Calculated properties

## H-terminated Si(100)-(2×1) (one H per dimer atom), surface Si atom (bonded to 3 Si, and to Mo of the adsorbate; 0.1 Å below the adsorbate-free surface's top heavy atom) beside the adsorbed product of the step Si-H* + MoO2Cl2 → Si-MoO2Cl* + HCl, coverage 0.85 per nm²
r2SCAN ΔSCF on r2SCAN+rVV10 geometries results
remark: its lab check passed, but had no case like this; the product may have lower forms
Si 2p3/2 binding energy (referenced to the vacuum level of the adsorbate-free surface, calibrated to one measured line): 103.92 eV
Si 2p3/2 relative binding energy (substrate line set to zero): 0.07 eV
ΔBE_initial(Si 2p3/2) vs. substrate peak: 0.01 eV
final-state component of the Si 2p3/2 CLS (referenced to the substrate line): 0.06 eV